## hexagonal close-packed elemental ruthenium, migration of the carbon interstitial, path: the lowest for long-range travel along one line
DFT-r2SCAN results
remark: a rival form or path lies close; the same calculation in PBEsol missed its lab check
migration volume (positive if pressure raises the barrier): 2.1 Å³
slope of the migration barrier with tensile biaxial strain in the (001) plane: -261 meV/%
slope of the migration barrier with tensile strain under uniaxial stress along [100]: -96 meV/%

## diamond (carbon), migration of the nickel interstitial, path: the lowest for long-range travel, charge 0
DFT-r2SCAN results
remark: this method missed its lab check
migration volume (positive if pressure raises the barrier): -1.5 Å³
slope of the migration barrier with tensile biaxial strain in the (001) plane (minimum over orientations): 71 meV/%
slope of the migration barrier with tensile biaxial strain in the (001) plane (maximum over orientations): 79 meV/%
slope of the migration barrier with tensile strain under uniaxial stress along [110] (minimum over orientations): -124 meV/%
slope of the migration barrier with tensile strain under uniaxial stress along [110] (maximum over orientations): 194 meV/%

## HfO₂ (hafnium(IV) oxide) in Pca2₁, migration of the silicon interstitial, path: the lowest for long-range travel along one line, charge 0
DFT-r2SCAN results
remark: a rival form or path lies close; not checked against measurements
migration volume (positive if pressure raises the barrier): 10.0 Å³
slope of the migration barrier with tensile biaxial strain in the (001) plane: -131 meV/%
slope of the migration barrier with tensile strain under uniaxial stress along [100]: 8 meV/%

## diamond cubic elemental silicon in Fd3̄m, migration of the tungsten interstitial, path: the lowest for long-range travel, charge 0
DFT-PBEsol results
remark: a change of spin could lower the barrier; the same calculation in r2SCAN missed its lab check
migration volume (positive if pressure raises the barrier): 15.9 Å³
slope of the migration barrier with tensile biaxial strain in the (001) plane (minimum over orientations): -122 meV/%
slope of the migration barrier with tensile biaxial strain in the (001) plane (maximum over orientations): -92 meV/%
slope of the migration barrier with tensile strain under uniaxial stress along [110] (minimum over orientations): -72 meV/%
slope of the migration barrier with tensile strain under uniaxial stress along [110] (maximum over orientations): -14 meV/%

## rock-salt titanium(III) nitride in Fm3̄m, Va_Ti-mediated Ag_Ti diffusion, path: the lowest for long-range travel
DFT-r2SCAN results
remark: a rival form or path lies close; not checked against measurements
migration volume (positive if pressure raises the barrier): 5.6 Å³
slope of the migration barrier with tensile biaxial strain in the (001) plane (minimum over orientations): -175 meV/%
slope of the migration barrier with tensile biaxial strain in the (001) plane (maximum over orientations): -155 meV/%
slope of the migration barrier with tensile strain under uniaxial stress along [100] (minimum over orientations): -72 meV/%
slope of the migration barrier with tensile strain under uniaxial stress along [100] (maximum over orientations): -56 meV/%

## Rh (elemental rhodium) in Fm3̄m, Va_Rh-mediated Ru_Rh diffusion, path: the lowest for long-range travel
DFT-r2SCAN results
remark: a rival form or path lies close; the same calculation in PBEsol missed its lab check
migration volume (positive if pressure raises the barrier): 3.8 Å³
slope of the migration barrier with tensile biaxial strain in the (111) plane (minimum over orientations): -109 meV/%
slope of the migration barrier with tensile biaxial strain in the (111) plane (maximum over orientations): -84 meV/%
slope of the migration barrier with tensile strain under uniaxial stress along [100] (minimum over orientations): -134 meV/%
slope of the migration barrier with tensile strain under uniaxial stress along [100] (maximum over orientations): 28 meV/%

## ordered Hf₀.₅Zr₀.₅O₂ in Pc, migration of the iron interstitial, an ordered alloy, path: the lowest for long-range travel along one line, charge 0
DFT-PBEsol results
remark: a rival form or path lies close; not checked against measurements
migration volume (positive if pressure raises the barrier): 2.4 Å³

## bixbyite diindium trioxide in Ia3̄, Va_In-mediated Fe_In diffusion, path: the lowest for long-range travel, charge -3
DFT-HSE06 results
remark: a rival form or path lies close; not checked against measurements
migration volume (positive if pressure raises the barrier): 0.0 Å³

## diamond-cubic germanium in Fd3̄m, migration of the vanadium interstitial, path: the lowest for long-range travel, charge +2
DFT-r2SCAN results
remark: this method missed its lab check
migration volume (positive if pressure raises the barrier): 9.2 Å³
slope of the migration barrier with tensile biaxial strain in the (001) plane: -53 meV/%
slope of the migration barrier with tensile strain under uniaxial stress along [110] (minimum over orientations): -35 meV/%
slope of the migration barrier with tensile strain under uniaxial stress along [110] (maximum over orientations): -17 meV/%

## sinoite (disilicon dinitride oxide), migration of the hydrogen interstitial, path: the lowest for long-range travel along one line, charge +1
DFT-r2SCAN results
remark: a rival form or path lies close; not checked against measurements
migration volume (positive if pressure raises the barrier): 4.3 Å³
slope of the migration barrier with tensile biaxial strain in the (001) plane: -49 meV/%
slope of the migration barrier with tensile strain under uniaxial stress along [100]: 16 meV/%

## hexagonal La2O3 in P-3m1, C migration by the interstitial mechanism, path: the lowest for long-range travel within one plane, charge -2
DFT-r2SCAN results
remark: a rival form or path lies close; not checked against measurements
migration volume (positive if pressure raises the barrier): 4.8 Å³
slope of the migration barrier with tensile biaxial strain in the (001) plane: 135 meV/%
slope of the migration barrier with tensile strain under uniaxial stress along [100] (minimum over orientations): -42 meV/%
slope of the migration barrier with tensile strain under uniaxial stress along [100] (maximum over orientations): 60 meV/%

## 4H-carborundum, Va_Si-mediated Ge_Si diffusion, path: the lowest for long-range travel within one plane, charge -2
DFT-PBEsol results
remark: a rival form or path lies close; the pair may not be bound; not checked against measurements
migration volume (positive if pressure raises the barrier): -1.4 Å³